First-principles data

At the r2SCAN level, an O atom (bonded to 1 In and 2 Ga at 1.83 to 2.08 Å) in low-density non-crystalline InGaZnO₄ (mass density 5.53 g/cm³) (undefected host, quenched structure no. 4) (remark: such values missed their lab check; a learned potential made the glass) shows a ¹⁷O quadrupolar coupling constant C_Q of 5.62 MHz and an electric-field-gradient (EFG) asymmetry η of 0.60.